According to r2SCAN-D4//ωB97X-D3(BJ), the gas-phase dissociation GaHEt → GaH + C2H5 (remark: not checked against measurements) has a bond cleavage energy at 0 K of 1.29 eV.